Calculated properties

Task: estimate the DD-PBE0 on HSE06 geometries result for La on Zr's site in HfZrO4 (space group Pc) (polar orthorhombic phase, Hf and Zr in alternate (001) planes, charge +1, spin 1, about C1 symmetry, nucleus: Zr with 7 O at 2.02 to 2.28 Å, 6.76 Å from the atom with the most spin) (remark: a lower, rearranged state exists; the defect's images may have set the spin's place; the isotropic part lacks core polarization).
Answer: ⁹¹Zr dipolar hyperfine term T (A∥ = a_iso + 2T) -0.42 MHz

Q: What does PBEsol on HSE06 geometries give for tin on the zirconium site in monoclinic ZrO₂ (space group #14) (charge +1, spin 1/2, about C1 symmetry, nucleus: Zr with 7 O at 2.04 to 2.25 Å, 2.22 Å from the atom with the most spin) (remark: the isotropic part lacks core polarization)?
A: The ⁹¹Zr dipolar hyperfine term T (A∥ = a_iso + 2T) is 0.25 MHz.